Computed values

1. gaseous CBrI2⁺, singlet, cation of: bromodiiodomethyl radical: ωB97X-D3(BJ) C-Br distance 1.805 Å, C-I distance (center to ligand) 2.000 Å, Br-C-I angle 120 degrees, I-C-I angle 121 degrees
2. gaseous CBr⁺, singlet, cation of: bromomethylidyne radical: ωB97X-D3(BJ) C-Br distance 1.686 Å
3. gaseous CBr, name: bromomethylidyne radical: ωB97X-D3(BJ) C-Br distance 1.811 Å